IrAl (CsCl prototype), Σ3 (111)[1-10] symmetric tilt grain boundary, Mg on Al site, segregation site: most compressed Al, boundary area per solute atom = 0.62 nm² by r2SCAN (remark: not checked against measurements) → segregation energy relative to a substitutional site in bulk IrAl (negative = favorable segregation) 0.55 eV
Cu substitution for Al at the coincidence-lattice interface between IrAl(110) and O-terminated α-quartz SiO2(0001), one solute atom per 1.27 nm², with SiO2 strained 1.4% and -0.6% to fit a 10:6 surface-cell match at 0° rotation by r2SCAN (remark: not checked against measurements; an idealized interface, with no sites tried inside the SiO2; the partner has distorted; the host has moments that may be an artifact) → min E_seg vs. substitutional solute in bulk IrAl (E_seg < 0: segregation favored) 0.84 eV